First-principles data

* IrTi$_{6}$Si (Pm$\bar{3}$, cubic): r2SCAN meta-GGA largest atomic moment 0.45 μB, magnetisation 0.19 T, size of the spin polarisation at Fermi level 34 %, lead of parallel spins over the best other order 11 meV per magnetic atom